a-InGaZnO$_4$ (low density, 5.24 g/cc), O atom (bonded to 2 In and 1 Ga; 3.00 Å from the defect) at an O vacancy (charge +2; the missing O was bonded to 1 In and 2 Ga; nearest metals Ga at 1.9 Å, Ga at 2.2 Å, In at 2.7 Å, Ga at 3.2 Å and Zn at 3.5 Å); r2SCAN (remark: such values missed their lab check; a learned potential made the glass); C_Q(¹⁷O): 5.54 MHz; EFG asymmetry parameter η: 0.27